Q: What does r2SCAN+rVV10 give for MgCa2H2O2 (I4/mmm)?
A: The mean atomic volume is 12.9 Å³ per atom.

Q: What does VASP (PBE) give for Au on Pd(100) at −2% strain, at 273 K and 0.0014 ML/s?
A: The terrace migration energy E_m is 0.552 eV, the step-descent barrier is 0.488 eV, the base-10 logarithm of the areal density of islands in cm⁻² is 12.49, the proportion of seed left uncovered after 1 monolayers is 3.66 % and the fraction of atoms intermixed into the seed by exchange is 0.0 %.

Task: estimate the PET-MAD, on a structure that it relaxed and DFT didn't result for RhMgSb(101) (Pnma).
Answer: E_ads(H) (MLIP relaxation and energy) -0.55 eV, MLIP adsorption energy of CO (MLIP-relaxed structure) -1.70 eV and adsorption energy difference E_ads(H) − E_ads(CO) from MLIP relaxations 1.15 eV

Task: estimate the LDA result for Zn2B3O6 (I-43m).
Answer: mean atomic volume 8.6 Å³ per atom

Q: What does r2SCAN give for Cu8Rb3S6 (C2/m)?
A: The net magnetic moment μ is 0.00 μ_B/atom.

Q: What does r2SCAN give for Eu2BN2Cl (R-3m)?
A: The elongation of the equilibrium morphology is 1, the flatness of the Wulff construction is 1.2, the weighted surface energy of the Wulff shape is 0.57 J/m2, the energy of formation for a particle 5 nanometres in size is -1.593 eV/atom and the Wadell sphericity of the Wulff polyhedron is 0.89.

Task: estimate the HSE06 result for γ-CuBr (F-43m).
Answer: calculated min. direct gap 2.20 eV
In experiments on CuBr (F-43m), the band gap is 3.08 eV (γ, cubic, direct, at low temperature).

Task: estimate the the study of doping limits (r2SCAN+rVV10, against HSE06's band edges) result for antiperovskite Na3OI.
Answer: p-type dopability limit above the valence band edge 0.24 eV and depth of the n-type pinning level below the bottom of the conduction band -0.60 eV

Task: estimate the PBEsol result for PaTe2 (P-3m1).
Answer: formation energy from the elements -0.66 eV/atom

Task: estimate the Quantum ESPRESSO (PBE) result for 20 µm of 4H-BP, doped to 3e15 cm⁻³.
Answer: reverse breakdown voltage V_BR 956 V, critical electric field strength E_cr 1.03 MV/cm, field at which the electron impact ionization coefficient reaches 10⁴ cm⁻¹ 1.26 MV/cm and e⁻ drift velocity at breakdown 0.871 10⁷ cm/s

Task: estimate the r2SCAN result for Pd5Y3 (Cmcm).
Answer: mean atomic volume 19.6 Å³ per atom

Task: estimate the r2SCAN result for AuCoO2 (R-3m).
Answer: net magnetic moment μ 0.00 μ_B/atom

Q: What does the study of a defect (r2SCAN, against HSE06's band edges) give for interstitial H in HfO(SO4) (C2/c)?
A: The E_form (mid-gap Fermi level, growth conditions favoring the defect) is -0.09 eV.

Q: What does PBEsol give for Rh6SiAsP (I4mm)?
A: The formation energy from the elements is -0.66 eV/atom.

Task: estimate the VASP (PBE) result for C incorporated in Si(001) at ε = −4% under I exposure with Δμ(I) = −0.35 eV.
Answer: surface energy per unit area 0.801 J/m2, average surface stress f -0.756 N/m, distance in μ from phase coexistence 0.28 eV and E_seg -0.221 eV

Task: estimate the r2SCAN result for Cu4Tm3Si4(121) (Immm) (remark: on (121), nearest to Si and Tm).
Answer: NH3 dissociation barrier relative to the adsorbed molecule at the r2SCAN level 1.04 eV and r2SCAN transition-state energy for NH3 dissociation -0.17 eV

Task: estimate the r2SCAN result for NiScAs (Pnma).
Answer: mean atomic volume 15.2 Å³ per atom

Task: estimate the BEEF-vdW against the same mixture result for Ga2Pd6Pr3 (Im-3m) (compare: mixture).
Answer: BEEF-vdW decomposition energy ΔE_d (compound minus competing-phase mixture) 34 meV atom⁻¹

Q: What does r2SCAN give for NiAs-type IrSb?
A: The net magnetic moment μ is 0.00 μ_B/atom.

Task: estimate the r2SCAN result for ScRu3C (Pm-3m).
Answer: calculated band gap E_g 0.00 eV

Task: estimate the DFT code (r2SCAN) result for a layer of CdS on +0%-strained GaInAs2, starting with the cation plane (remark: positive if it keeps its carrier in the second material).
Answer: valence band offset 1.45 eV and CB offset -0.143 eV

Q: What does PBEsol give for CuRh2 (P-3m1)?
A: The formation energy from the elements is 0.04 eV/atom.

Task: estimate the r2SCAN+rVV10 result for ZrH2P2O6 (P-3).
Answer: formation energy from the elements -2.33 eV/atom

Task: estimate the r2SCAN result for Zn3MoN4 (Pmn21).
Answer: net magnetic moment μ 0.00 μ_B/atom

Q: What does our DFT code (PBEsol) give for GaAs: GaAs with 2 N and 1 O added, and 1 As removed, in charge state +1, structure a672e3?
A: The total energy change from the initial state is -0.91 eV.

Q: What does r2SCAN give for MgTeF6 (R-3)?
A: The net magnetic moment μ is 0.00 μ_B/atom.

Q: What does r2SCAN give for PtLi2O3 (C2/m)?
A: The modulus of elasticity in shear is 57 GPa and the Young modulus is 148 GPa.

Task: estimate the r2SCAN+rVV10 result for TlGa(BO3)2 (R-3).
Answer: calculated band gap E_g 2.56 eV

Q: What does r2SCAN+rVV10 give for RuCa2Si (P4/nmm)?
A: The net magnetic moment μ is 0.00 μ_B/atom.

Q: What does our DFT code (r2SCAN) give for Ga2O3, doped with 10^15.5 cm⁻³ Mg, grown at 750 °C with anion share 1 and 10^0 bar of hydrogen, annealed at 750 °C (remark: hydrogen from H2 or its compound with the anion, whichever gives it the lower chemical potential)?
A: The acceptor level E_A is 0.385 eV.

Task: estimate the VASP (PBE, rigid bands) result for a 3% tensile-strained H/Si2/H film with a sheet hole concentration of 17×10¹² cm⁻².
Answer: energy-gap Stark shift -6 meV, gate bias -1.85 V and capacitance-equivalent thickness t_CET 1.70 nm

Q: What does PBEsol give for V2MgSr3O9 (P-3m1) (compare: mixture)?
A: The V_0 (PBEsol) is 11.46 Å³ per atom and the E_f (PBEsol) is -2.834 eV/atom.